Computed values

crystal	space group	system	functional	conduction band minimum below the vacuum level [eV]
tetragonal spinel Mn3O4 (001)	-	terminated by a half-occupied layer of Mn, with Mn2O4 beneath, from the bulk band edges	r2SCAN+U	3.95
Ca5AgO6 (131)	C2/m, monoclinic	Ca5AgO6-terminated, with Ca5AgO6 beneath, from the bulk band edges	hybrid DFT (HSE06)	2.92